When SbNO (space group Cc, monoclinic) is calculated with PBE0, the volume is 21 Å³ per atom.